## YAu8Al2 in C2/m, La substituting for Y, 1 in 4
BLYP results
mean density of states in a window of roughly ±0.4 eV centred on E_F: 0.299 states/eV per atom

## RhNi4 in I4/mmm, (001) surface, 8.7 Å film
r²SCAN+rVV10 results
mean density of states in a window of roughly ±0.2 eV centred on E_F: 1.285 states/eV per atom
spin polarisation of the electronic states near the Fermi level: -69.26 %
largest local spin magnetic moment μ_spin: 0.877 μB

## Ca4MgGa3 in P4/mmm, Al_Ga (site 1 of 3), 1 in 12
HSE06 results
substitutional energy: 0.47 eV

## Zr4Zn3Al in P4/mmm
r²SCAN+SOC results
mean density of states in a window of roughly ±0.4 eV centred on E_F: 0.669 states/eV per atom

## Lu3NiPd2Pb3 in P-6
SevenNet-l3i5 (machine-learned potential) results
cell volume per atom: 21.7 Å3/atom

## CsLuTe2 in P63/mmc
PBEsol results
effective mass of electrons: 0.40 m₀

## tetragonal scheelite BiVO4 in I41/a
RS-DDH results
theoretical band gap: 3.50 eV

## MgCd5SeTe5 in Pm, neutral V_Cd (site 3 of 5), 24-atom cell
r²SCAN results
remark: doubtful: the moment doesn't fit the electron count, so bands are partly filled on this k-mesh
theoretical largest gap near E_F: 1.083 eV
theoretical energy separation between the highest filled and lowest empty states: 0.000 eV

## SrAgSi in P63/mmc, As substituting for Si, 1 in 8
r²SCAN results
mean density of states in a window of roughly ±0.4 eV centred on E_F: 0.638 states/eV per atom

## Bi2S2Te in R3m, sheet, 1 layer
LDA results
theoretical E_g (direct): 1.099 eV

## U2Pt2In in P4/mbm, (100) surface, 7.7 Å film
r²SCAN results
remark: not the ground state; doubtful: it includes the strain energy of another functional's geometry
surface formation energy: 1.60 J/m2

## WIr2Al, (110) film, about 10 Å thick
PBEsol results
lattice parameter a: 4.001 Å
lattice parameter b: 7.012 Å
average nearest-neighbor distance ⟨d_NN⟩: 2.570 Å
thickness between the outermost atoms: 8.590 Å

## LaAgAl4Ge2 in R-3m, neutral Ge_Al (4-fold site), 32-atom cell
r²SCAN results
average displacement of first-nearest-neighbor atoms away from the defect site: 0.030 Å
maximum host-atom displacement: 0.062 Å

## La2NiS in Cmcm, neutral S_i, 32-atom cell
rev-vdW-DF2 results
mean density of states in a window of roughly ±0.4 eV centred on E_F: 0.660 states/eV per atom

## Y4Zn3Sn in R-3m, Cd substituting for Sn, 25% Cd
WC results
mean density of states in a window of roughly ±0.4 eV centred on E_F: 0.762 states/eV per atom

## tribarium silicate in I4/mcm, Bi_Ba (10-fold site), 1 in 12
r²SCAN results
remark: doubtful: differences from other cells or methods may come from unequal k-meshes, smearings or other settings
largest local spin magnetic moment μ_spin: 0.141 μB

## Ba2Cu3O4Br2 in Fmmm, Ga_Cu (site 1 of 2), 1 in 9
SevenNet-l3i5 (machine-learned potential) results
substitutional energy: -2.27 eV

## Ti2TaNb3 in P-1, (010) surface, 5.3 Å film
r²SCAN results
surface formation energy: 2.46 J/m2

## ordered Sn0.5Ge3.5C(100) surface in I-4m2, 7.4 Å film
HISS results
mean density of states in a window of roughly ±0.2 eV centred on E_F: 0.165 states/eV per atom

## ordered Zr0.5Ti0.5Fe(110) surface in P4/mmm, 6.4 Å film
r²SCAN results
remark: doubtful
average nearest-neighbor distance ⟨d_NN⟩: 2.605 Å
film thickness measured between the outermost atomic centers: 4.881 Å
smallest interatomic separation: 2.552 Å

## beta-ruthenium tetraphosphide
PBEsol results
median optical transition energy: 3.880 eV

## Mo5B2As in I4/mcm
r²SCAN results
crystal density: 9.327 g/cm³
average nearest-neighbor distance ⟨d_NN⟩: 2.305 Å
lattice parameter a: 6.052 Å
cell length c: 11.20 Å
mean nearest-neighbour (NN) distance of arsenic for a coordination number of 10: 2.640 Å

## UReB4 in Cmmm
PBEsol results
mean density of states in a window of roughly ±0.4 eV centred on E_F: 0.708 states/eV per atom

## Zr3N2(11-20) surface in R3m, 8.0 Å film
r²SCAN results
workfunction: 3.26 eV